1. HfS2 [P-3m1], 1T polytype, in tension along [2-1-10], other stresses relaxed: r2SCAN+rVV10 (remark: past the first instability in r2SCAN+rVV10) gap between the layers (at 15% tensile strain) 2.941 Å, gap between the layers (at 17.5% tensile strain) 2.895 Å, gap between the layers (at 20% tensile strain) 2.831 Å, gap between the layers (at 22.5% tensile strain) 2.742 Å, gap between the layers (at 23.8% tensile strain) 2.654 Å, gap between the layers (at 25% tensile strain) 2.546 Å